Q: What does PBEsol ΔSCF on r2SCAN+rVV10 geometries give for a Si atom (bonded to 2 H and 2 N, and to N of the surface) of intact adsorbed SiH2(NHtBu)2 on bare cubic TaN(100), distorted (coverage 0.65 per nm²) (remark: not checked against measurements; the thin slab distorts; the surface is metastable, as it has a lower form; the slab is probably too thin, so it may be 0.4 eV off)?
A: The core-level Si 2p3/2 binding-energy shift (relative to Si bonded to 2 H and 2 N in gaseous SiH2(NHtBu)2, after adding the adsorbate-free surface's work function) is -0.52 eV.

Task: estimate the PBEsol ΔSCF on r2SCAN+rVV10 geometries result for a Si atom (in Cl5Si2; bonded to 2 Cl and Si, and to O of the surface) of the adsorbed product of the step O-H* + Si2Cl6 → O-Si(SiCl3)Cl2* + HCl (SiCl3 = trichlorosilyl) on a-Al2O3 (7.2 OH/nm²) (coverage 0.90 per nm²) (remark: not checked against measurements; one small patch, and a learned potential made the glass; the surface is metastable, as it has a lower form; the product may have lower forms).
Answer: BE(Si 2p3/2) − BE(Si 2p3/2, Si bonded to 3 Cl and Si in Si2Cl6 gas) -1.89 eV